r2SCAN meta-GGA run on Ga₃InLa₂ (space group Fmmm, orthorhombic) finished: electrons per atom (filled shells, La 5d) = 2.0, band centre from the Fermi level (filled shells, La 5d) = -1.67 eV, electrons per atom (filled shells, La 4f) = 0.1, band centre from the Fermi level (filled shells, La 4f) = -1.39 eV, electrons per atom (filled shells, In 5s) = 1.0, band centre from the Fermi level (filled shells, In 5s) = -6.06 eV
r²SCAN+rVV10 run on CaRb₂BrCl₃ (space group Immm, orthorhombic) finished: electrons per atom (filled shells, Rb 4p) = 6.0, band centre from the valence band top (filled shells, Rb 4p) = -8.82 eV, electrons per atom (filled shells, Br 4p) = 5.8, band centre from the valence band top (filled shells, Br 4p) = -1.12 eV, electrons per atom (filled shells, Cl 3p) = 5.8, band centre from the valence band top (filled shells, Cl 3p) = -0.82 eV
r2SCAN meta-GGA run on In₄Ir₂Hf₅ (space group Pbam, orthorhombic) finished: electrons per atom (filled shells, Hf 5d) = 3.0, band centre from the Fermi level (filled shells, Hf 5d) = -2.66 eV, electrons per atom (filled shells, Ir 5d) = 7.9, band centre from the Fermi level (filled shells, Ir 5d) = -3.56 eV, electrons per atom (filled shells, In 5s) = 1.1, band centre from the Fermi level (filled shells, In 5s) = -6.64 eV
r2SCAN meta-GGA run on GaPd₆Te (space group P4/mmm, tetragonal) finished: electrons per atom (filled shells, Pd 4d) = 9.3, band centre from the Fermi level (filled shells, Pd 4d) = -2.81 eV, electrons per atom (filled shells, Ga 4s) = 1.2, band centre from the Fermi level (filled shells, Ga 4s) = -6.64 eV, electrons per atom (filled shells, Ga 4p) = 1.9, band centre from the Fermi level (filled shells, Ga 4p) = -4.03 eV
r²SCAN+rVV10 run on La3SiN (space group Pnma) finished: electrons per atom (filled shells, N 2p) = 3.9, band centre from the Fermi level (filled shells, N 2p) = -3.16 eV
r2SCAN meta-GGA run on CrTlO₄F (space group C2/m, monoclinic) finished: electrons per atom (filled shells, O 2p) = 4.7, band centre from the valence band top (filled shells, O 2p) = -1.92 eV, electrons per atom (filled shells, F 2p) = 5.6, band centre from the valence band top (filled shells, F 2p) = -2.17 eV
r2SCAN meta-GGA run on PdAsO₄·H₂O (space group C2/c, monoclinic) finished: electrons per atom (filled shells, As 4p) = 1.2, band centre from the valence band top (filled shells, As 4p) = -5.42 eV, electrons per atom (filled shells, O 2p) = 4.9, band centre from the valence band top (filled shells, O 2p) = -3.69 eV
r²SCAN+rVV10 run on C₁₆H₂₀FeLiN (space group P1̄, triclinic) finished: electrons per atom (filled shells, H 1s) = 0.7, band centre from the valence band top (filled shells, H 1s) = -6.45 eV
r²SCAN+rVV10 run on Bi₄Pt₂Sr₃ (space group C2/m, monoclinic) finished: electrons per atom (filled shells, Pt 5d) = 9.2, band centre from the Fermi level (filled shells, Pt 5d) = -3.20 eV, electrons per atom (filled shells, Bi 6s) = 1.8, band centre from the Fermi level (filled shells, Bi 6s) = -11.21 eV, electrons per atom (filled shells, Bi 6p) = 3.9, band centre from the Fermi level (filled shells, Bi 6p) = -2.76 eV
r2SCAN meta-GGA run on Zn₃Ni₁₂V (space group P4/mmm, tetragonal) finished: electrons per atom (filled shells, V 3d) = 4.0, band centre from the Fermi level (filled shells, V 3d) = -2.78 eV, electrons per atom (filled shells, Ni 3d) = 8.9, band centre from the Fermi level (filled shells, Ni 3d) = -1.99 eV, electrons per atom (filled shells, Zn 3d) = 10, band centre from the Fermi level (filled shells, Zn 3d) = -7.25 eV
r²SCAN+rVV10 run on C₇H₁₂ClO₆P (space group P1̄, triclinic) finished: electrons per atom (filled shells, C 2p) = 2.7, band centre from the valence band top (filled shells, C 2p) = -5.12 eV, electrons per atom (filled shells, H 1s) = 0.6, band centre from the valence band top (filled shells, H 1s) = -5.28 eV, electrons per atom (filled shells, P 3p) = 1.9, band centre from the valence band top (filled shells, P 3p) = -5.21 eV
r2SCAN meta-GGA run on Ga₂Rh₂SrB (space group P4/mmm, tetragonal) finished: electrons per atom (filled shells, Rh 4d) = 8.3, band centre from the Fermi level (filled shells, Rh 4d) = -3.56 eV, electrons per atom (filled shells, Ga 4s) = 1.2, band centre from the Fermi level (filled shells, Ga 4s) = -7.03 eV, electrons per atom (filled shells, Ga 4p) = 2.3, band centre from the Fermi level (filled shells, Ga 4p) = -3.10 eV
r²SCAN+U run on PdNi₃O₆ (space group R3, rhombohedral) finished: electrons per atom (filled shells, Ni 3d) = 8.1, band centre from the valence band top (filled shells, Ni 3d) = -3.47 eV, electrons per atom (filled shells, Pd 4d) = 7.9, band centre from the valence band top (filled shells, Pd 4d) = -4.08 eV, electrons per atom (filled shells, O 2p) = 5.0, band centre from the valence band top (filled shells, O 2p) = -3.77 eV
r2SCAN meta-GGA run on SnAl₂Ga₄ (space group P1̄, triclinic) finished: electrons per atom (filled shells, Sn 5s) = 1.5, band centre from the Fermi level (filled shells, Sn 5s) = -6.18 eV, electrons per atom (filled shells, Sn 5p) = 2.1, band centre from the Fermi level (filled shells, Sn 5p) = -3.43 eV
r2SCAN meta-GGA run on Ac₂LaCs₃O₆ (space group C2/m, monoclinic) finished: electrons per atom (filled shells, Cs 5p) = 5.9, band centre from the valence band top (filled shells, Cs 5p) = -8.14 eV, electrons per atom (filled shells, La 5d) = 1.2, band centre from the valence band top (filled shells, La 5d) = -1.44 eV, electrons per atom (filled shells, La 4f) = 0.2, band centre from the valence band top (filled shells, La 4f) = -0.67 eV
r2SCAN meta-GGA run on Sn₃CoCu₂S₈ (space group R3̄m, rhombohedral) finished: electrons per atom (filled shells, Cu 3d) = 9.7, band centre from the Fermi level (filled shells, Cu 3d) = -2.32 eV, electrons per atom (filled shells, Co 3d) = 7.7, band centre from the Fermi level (filled shells, Co 3d) = -1.77 eV, electrons per atom (filled shells, Sn 5s) = 1.2, band centre from the Fermi level (filled shells, Sn 5s) = -8.83 eV
r2SCAN meta-GGA run on Li3Ce2ZrSe6 (space group C2/m) finished: electrons per atom (filled shells, Ce 5d) = 1.8, electrons per atom (filled shells, Ce 4f) = 1.3, band centre from the valence band top (filled shells, Ce 4f) = -0.55 eV, electrons per atom (filled shells, Zr 4d) = 2.7, electrons per atom (filled shells, Se 4p) = 4.8, band centre from the valence band top (filled shells, Se 4p) = -3.51 eV
r2SCAN meta-GGA run on Al₄Ga₃PdBa₂ (space group P4̄m2, tetragonal) finished: electrons per atom (filled shells, Ba 5p) = 5.9, band centre from the Fermi level (filled shells, Ba 5p) = -13.40 eV, electrons per atom (filled shells, Pd 4d) = 9.4, band centre from the Fermi level (filled shells, Pd 4d) = -3.22 eV, electrons per atom (filled shells, Ga 4s) = 1.1, band centre from the Fermi level (filled shells, Ga 4s) = -6.50 eV
r2SCAN meta-GGA run on ZnPdYGe₂ (space group I4̄m2, tetragonal) finished: electrons per atom (filled shells, Y 4d) = 2.2, band centre from the Fermi level (filled shells, Y 4d) = -2.83 eV, electrons per atom (filled shells, Pd 4d) = 9.3, band centre from the Fermi level (filled shells, Pd 4d) = -3.82 eV, electrons per atom (filled shells, Zn 3d) = 9.9, band centre from the Fermi level (filled shells, Zn 3d) = -8.07 eV
r²SCAN+U run on perovskite calcium ferrate(IV) (space group Pnma, orthorhombic) finished: electrons per atom (filled shells, Fe 3d) = 5.6, band centre from the Fermi level (filled shells, Fe 3d) = -6.18 eV, electrons per atom (filled shells, O 2p) = 5.1, band centre from the Fermi level (filled shells, O 2p) = -2.86 eV
r²SCAN+rVV10 run on RbAg2BiBr6 (space group R3) finished: electrons per atom (filled shells, Bi 6p) = 2.0, electrons per atom (filled shells, Br 4p) = 5.5, band centre from the valence band top (filled shells, Br 4p) = -2.52 eV
r2SCAN meta-GGA run on Y3Ru2Sn (space group P4/mmm) finished: electrons per atom (filled shells, Sn 5p) = 2.8, band centre from the Fermi level (filled shells, Sn 5p) = -2.61 eV
r2SCAN meta-GGA run on GaIrFeTa (space group F4̄3m, cubic) finished: electrons per atom (filled shells, Ga 4s) = 1.1, band centre from the Fermi level (filled shells, Ga 4s) = -8.09 eV, electrons per atom (filled shells, Ga 4p) = 2.6, band centre from the Fermi level (filled shells, Ga 4p) = -4.25 eV
r2SCAN meta-GGA run on Ni4AuGa3 (space group P4/mmm) finished: electrons per atom (filled shells, Ga 4p) = 2.5, band centre from the Fermi level (filled shells, Ga 4p) = -4.65 eV
r2SCAN meta-GGA run on GaAgPd₂Sc₄ (space group R3̄m, rhombohedral) finished: electrons per atom (filled shells, Sc 3d) = 1.8, band centre from the Fermi level (filled shells, Sc 3d) = -2.09 eV, electrons per atom (filled shells, Pd 4d) = 9.3, band centre from the Fermi level (filled shells, Pd 4d) = -3.55 eV, electrons per atom (filled shells, Ag 4d) = 9.7, band centre from the Fermi level (filled shells, Ag 4d) = -5.67 eV
r2SCAN meta-GGA run on Ga₂In₄Mg₃ (space group C2/c, monoclinic) finished: electrons per atom (filled shells, In 5s) = 1.4, band centre from the Fermi level (filled shells, In 5s) = -4.92 eV, electrons per atom (filled shells, In 5p) = 2.2, band centre from the Fermi level (filled shells, In 5p) = -3.25 eV, electrons per atom (filled shells, Ga 4s) = 1.3, band centre from the Fermi level (filled shells, Ga 4s) = -5.96 eV
r2SCAN meta-GGA run on RbTl2Al3F12 (space group R-3m) finished: electrons per atom (filled shells, Al 3p) = 0.5, band centre from the valence band top (filled shells, Al 3p) = -4.09 eV, electrons per atom (filled shells, F 2p) = 5.7, band centre from the valence band top (filled shells, F 2p) = -2.49 eV
r²SCAN+U run on NpCs₂Cl₄F₂ (space group I4/mmm, tetragonal) finished: electrons per atom (filled shells, Cl 3p) = 5.5, band centre from the valence band top (filled shells, Cl 3p) = -1.74 eV, electrons per atom (filled shells, F 2p) = 5.4, band centre from the valence band top (filled shells, F 2p) = -3.67 eV
r2SCAN meta-GGA run on Ti₄ScBiBa₄O₁₅ (space group Cmmm, orthorhombic) finished: electrons per atom (filled shells, Sc 3d) = 1.3, band centre from the valence band top (filled shells, Sc 3d) = -2.67 eV, electrons per atom (filled shells, Ti 3d) = 2.0, band centre from the valence band top (filled shells, Ti 3d) = -3.00 eV, electrons per atom (filled shells, O 2p) = 5.1, band centre from the valence band top (filled shells, O 2p) = -1.98 eV
r2SCAN meta-GGA run on In₂Mg₂Ba (space group P4/mmm, tetragonal) finished: electrons per atom (filled shells, Ba 5p) = 6.0, band centre from the Fermi level (filled shells, Ba 5p) = -13.87 eV, electrons per atom (filled shells, In 5s) = 1.5, band centre from the Fermi level (filled shells, In 5s) = -5.41 eV, electrons per atom (filled shells, In 5p) = 3.1, band centre from the Fermi level (filled shells, In 5p) = -1.77 eV
r2SCAN meta-GGA run on Zn₃Ba₄F₁₄ (space group P6̄2m, hexagonal) finished: electrons per atom (filled shells, Ba 5p) = 5.9, band centre from the valence band top (filled shells, Ba 5p) = -8.92 eV, electrons per atom (filled shells, Zn 3d) = 10, band centre from the valence band top (filled shells, Zn 3d) = -2.79 eV, electrons per atom (filled shells, F 2p) = 5.8, band centre from the valence band top (filled shells, F 2p) = -1.86 eV
r²SCAN+rVV10 run on PuCe₂Cs₂S₆ (space group C2/m, monoclinic) finished: electrons per atom (filled shells, Cs 5p) = 6.0, band centre from the Fermi level (filled shells, Cs 5p) = -8.85 eV, electrons per atom (filled shells, Ce 5d) = 1.9, electrons per atom (filled shells, Ce 4f) = 1.1, band centre from the Fermi level (filled shells, Ce 4f) = -0.78 eV, electrons per atom (filled shells, Pu 6d) = 2.0